Formula; System; Theory; Remark; Result
free-standing HfO2 slab (parent phase: tetragonal P42/nmc, orientation: (112), cation layers: 8); indexed with a = 3.6 Å, b = 3.6 Å, c = 5.2 Å, coverage of 4 H2O per 36 Å² on each surface; r2SCAN+rVV10; "not checked against measurements; it may have no barrier to the lower form; only metastable"; "mean cation Bader charge in cation layer 1 (counted from the surface, mean of both faces) 2.67 e; mean cation Bader charge in cation layer 2 (counted from the surface, mean of both faces) 2.67 e; mean cation Bader charge in cation layer 3 (counted from the surface, mean of both faces) 2.67 e; mean cation Bader charge in cation layer 4 (counted from the surface, mean of both faces) 2.67 e"
Si-alloyed polar Pca2₁ HfO2 with Si on 6.25% of cation sites; (111) film, biaxial strain ε = +2%, one quasi-random cation arrangement in a Hf30Si2O64 cell; DFT-PBEsol; "not checked against measurements; the polar phase is strongly distorted"; "lattice constant a 5.309 Å; lattice constant b 5.036 Å; lattice constant c 5.023 Å"